Calculated properties

Calculations on GaAl3As4 (P-3m1) (-3.6% biaxial strain in the (11-20) plane) with PBEsol yield an average volume per atom of 18 Å3/atom. Calculations on Ag3CuI4 (R-3m) with PBE yield an average volume per atom of 28 Å3/atom. With PBE, we obtain for alpha-cesium tin bromide (under uniaxial strain of -1% in the [110] direction) (remark: without LO-TO splitting) a highest phonon wavenumber at q = 0 (without LO–TO splitting) of 41 cm^-1. Calculations on Fe₂PBr (R3m) with PBE yield an average volume per atom of 18 Å3/atom.